First-principles data

Ni₆AlCu (C2/m, #12) was studied in EAM (force field), where its V/N equals 11.5 Å³ per atom. Fe₂Pt₂PdMn₂Ni (C2/m, #12) was studied in DFT-PBEsol, where its V/N equals 13.0 Å³ per atom. Within r2SCAN+D3(BJ), CdI2-type HfSe₂ is found to have a V/N of 25.1 Å³ per atom. Within MACE-MPA-0 (machine-learned potential), Ni₃Pt (P6₃/mmc, #194) is found to have a V/N of 12.2 Å³ per atom.